Calculations on HfNb3S8 (I-42m) with DFT-PBE yield a D<sub>calc</sub> of 5.145 g/cm3, a ⟨d<sub>NN</sub>⟩ of 2.479 Å, a lattice parameter a of 6.084 Å, a lattice parameter c of 12.44 Å and a Nb-site bond distance averaged over the first neighbor shell of 2.545 Å. With DFT-PBEsol, we obtain for PtGe (P213) a D<sub>calc</sub> of 13.84 g/cm3, a ⟨d<sub>NN</sub>⟩ of 2.566 Å, a lattice parameter a of 5.046 Å and a mean distance d<sub>avg</sub> of the 13 nearest atoms from the Pt site of 2.941 Å.